{"formula": "titanium gold silicide Ti4AuSi4", "sg": "C2/m", "xc": "r²SCAN", "interband ε2 (3 eV)": 13, "interband ε2 (5 eV)": 12}
{"formula": "NiRuAs", "sg": "F-43m", "xc": "r²SCAN", "nearest neighbours (Ni–As) [Å]": 2.40, "nearest neighbours (Ru–As) [Å]": 2.40}